When the reaction hfac* + HI* → Hhfac* + I* on Ru(0001) (Hhfac: hexafluoroacetylacetone (enol), hfac: hexafluoroacetylacetonate) is calculated with rev-vdW-DF2 (remark: this method missed its lab check; a lower minimum lies just before the saddle; the top lies below the separated reactants or products), the activation barrier with respect to the separately adsorbed reactants is -0.27 eV.